First-principles data

An ordered monolayer of the sulfonic acid C6H6O3S (R-SO3H → RSO3* + H*, R = phenyl, H* on a surface anion) on bare AlN(10-10) (2.59 molecules per nm², 2 per cell) was studied in rev-vdW-DF2, where its average number of bonds formed with the substrate equals 2 per molecule and its mean molecule–substrate oxygen–aluminum bond distance equals 1.89 Å. An ordered monolayer of the phosphonic acid C6H7O3P (R-PO(OH)2 → RPO3H* + H*, R = phenyl, H* on a surface anion) on bare (110)-oriented RuO2 surface (areal density 2.55 nm⁻², 1-molecule supercell) was studied in rev-vdW-DF2 (remark: r2SCAN+rVV10's magnetism here may be an artefact; without spin, though the layer may be magnetic), where its average number of bonds formed with the substrate equals 2 per molecule and its mean molecule–substrate oxygen–ruthenium bond distance equals 2.08 Å. Within rev-vdW-DF2, an ordered monolayer of the phosphonic acid C7H9O3P (R-PO(OH)2 → RPO3H* + H*, R = benzyl, H* on a surface anion) on pristine (110) surface of rutile TiO2 (areal density 5.23 nm⁻², 2-molecule supercell) (remark: sensitive to the slab's thickness; not every molecule is bonded to the surface; protons moved, so the layer isn't quite the equation's product) is found to have an average number of bonds formed with the substrate of 1 per molecule and a mean molecule–substrate oxygen–titanium bond distance of 2.04 Å. Within rev-vdW-DF2, an ordered monolayer of the carboxylic acid C8H8O2 (R-COOH → RCOO* + H*, R = benzyl, H* on a surface anion) on bare (10-10)-oriented GaN surface (areal density 4.06 nm⁻², 2-molecule supercell) is found to have an average number of bonds formed with the substrate of 1.5 per molecule and a mean molecule–substrate oxygen–gallium bond distance of 1.95 Å. An ordered monolayer of the phosphonic acid C7H9O3P (R-PO(OH)2 → RPO3H* + H*, R = benzyl, H* on a surface anion) on pristine (110) surface of rutile SnO2 (areal density 3.11 nm⁻², 2-molecule supercell) was studied in rev-vdW-DF2 (remark: sensitive to the slab's thickness; a proton has passed between the heads, so the equation gives their average form), where its average number of bonds formed with the substrate equals 1.5 per molecule and its mean molecule–substrate oxygen–tin bond distance equals 2.09 Å. An ordered monolayer of the phosphonic acid C4H11O3P (R-PO(OH)2 → RPO3H* + H*, R = butyl, H* on a surface anion) on bare (111)-oriented Cu2O surface (areal density 4.84 nm⁻², 3-molecule supercell) was studied in rev-vdW-DF2 (remark: a non-stoichiometric surface may be more stable; not every molecule is bonded to the surface; protons moved, so the layer isn't quite the equation's product; includes a rearrangement of the surface), where its average number of bonds formed with the substrate equals 0.67 per molecule. An ordered monolayer of the phosphonic acid C6H2F5O3P (R-PO(OH)2 → RPO3H* + ½ H2, R = pentafluorophenyl) on adsorbate-free Mo(110) surface (areal density 3.58 nm⁻², 2-molecule supercell) was studied in rev-vdW-DF2, where its average number of bonds formed with the substrate equals 3.5 per molecule and its mean molecule–substrate oxygen–molybdenum bond distance equals 2.34 Å. Within rev-vdW-DF2, an ordered monolayer of the amine C6H7N (R-NH2 → RNH2*, R = phenyl) on clean β-Ga2O3(010) (areal density 2.91 nm⁻², 2-molecule supercell) is found to have an average number of bonds formed with the substrate of 1 per molecule and a mean molecule–substrate nitrogen–gallium bond distance of 2.06 Å. Within rev-vdW-DF2, an ordered monolayer of the thiol C7H8S (R-SH → RS* + ½ H2, R = benzyl) on bare TiN(100) (3.74 molecules per nm², 1 per cell) is found to have an average number of bonds formed with the substrate of 2 per molecule and a mean molecule–substrate sulfur–titanium bond distance of 2.62 Å. Within rev-vdW-DF2, an ordered monolayer of the thiol C6H6S (R-SH → RS* + ½ H2, R = phenyl) on bare Rh(111) (4.02 molecules per nm², 2 per cell) (remark: a ring has leant over, and binds through its carbons) is found to have an average number of bonds formed with the substrate of 5 per molecule, a mean molecule–substrate carbon–rhodium bond distance of 2.40 Å and a mean molecule–substrate sulfur–rhodium bond distance of 2.41 Å. An ordered monolayer of C6H6O (R-OH → RO* + H*, R = phenyl, H* on a surface anion) on bare tetragonal SrTiO3(001), TiO2-ended (areal density 3.3 nm⁻², 1-molecule supercell) was studied in rev-vdW-DF2, where its average number of bonds formed with the substrate equals 2 per molecule, its adsorbate–substrate bond distance r(O–Ti) equals 1.88 Å and its adsorbate–substrate bond distance r(C–Ti) equals 2.77 Å.